Co2SiGe (space group P4/mmm), +1% uniaxial strain along [110] / PBEsol / density of states within about 0.2 eV of the Fermi level 0.829 states/eV per atom / mean Fermi velocity 2.855 10⁵ m/s / spin polarisation near the Fermi level -50.47 % / largest spin moment on one atom 0.587 μB
ZrWGeSi3 (space group Amm2), at the lattice parameters of TaWGeSi3 / PBE / density of states within about 0.2 eV of the Fermi level 0.338 states/eV per atom